* Nb2V3N5 (space group P-6m2): mTASK density of states N(E) averaged over approximately E_F ± 0.2 eV 0.103 states/eV per atom
* SrIr2Si2 (space group I4/mmm), +3% strain applied along the [100] axis: vdW-DF-C09 density of states N(E) averaged over approximately E_F ± 0.2 eV 0.277 states/eV per atom, E(ε) − E(0) 10.87 meV per atom, axial stress under uniaxial loading (tensile positive) 6.681 GPa